First-principles data

We ran r2SCAN meta-GGA on Mg on Ga's site next to interstitial Li in zinc-blende GaAs in F-43m (charge 0) and found that its 2-atom average of the As net atomic charge (Bader) at 2.1 Å from the defect center is -1.08 e, its 4-atom average of the Ga net atomic charge (Bader) at 3.3 Å from the defect center is 0.63 e, its 2-atom average of the As net atomic charge (Bader) at 3.5 Å from the defect center is -0.95 e, its 2-atom average of the As net atomic charge (Bader) at 3.6 Å from the defect center is -0.81 e, its Ga Bader charge (one atom, 4.4 Å from the defect center) is 0.63 e and its 3-atom average of the Ga net atomic charge (Bader) at 5.1 Å from the defect center is 0.67 e.
We ran r2SCAN meta-GGA on a pair made of a missing Al atom and a Te atom occupying an As lattice site (VAl–TeAs) in zinc-blende aluminum arsenide in F-43m (charge -2, atom: As with 3 Al at 2.40 to 2.41 Å, 2.3 Å from the defect) and found that its ground-state Bader charge of As is -1.81 e and its Bader charge difference Δq of As (defective minus pristine crystal) is 0.18 e.